Calculated properties

- BNNiY (No. 129): r2SCAN meta-GGA energy width of the hyperbolic regime 0.00 eV, chroma 7, L* 65, CIE a* -7, b* 2, smallest principal plasma frequency ħω_p 4.38 eV
- BaAl2Ge2 (I4/mmm): r2SCAN meta-GGA energy width of the hyperbolic regime 0.00 eV, chroma 5, L* 74, CIE a* -2, b* -5, smallest principal plasma frequency ħω_p 1.86 eV
- Te₄Zr₅ (No. 87): r²SCAN+rVV10 energy width of the hyperbolic regime 0.00 eV, chroma 7, L* 71, CIE a* 4, b* 6, smallest principal plasma frequency ħω_p 2.44 eV
- BaHf2Se4 (C2/m): r²SCAN+rVV10 energy width of the hyperbolic regime 0.75 eV, chroma 8, L* 53, CIE a* -3, b* -7, smallest principal plasma frequency ħω_p 1.66 eV